Calculated properties

compound	space group	case	theory	remark	formation energy [eV/atom]
HfP2O6F2	No. 164	-	r2SCAN+D3(BJ)-ATM	-	-3.00
AgP2VS6	-	two-dimensional (2D) nanosheet	DFT-LDA	not the ground state; doubtful: it includes the strain energy of another functional's geometry	-0.39
V2WRh	No. 123	-	SevenNet-0 (machine-learned potential)	-	-0.25
InNiO3	No. 161	-	r²SCAN	-	-1.39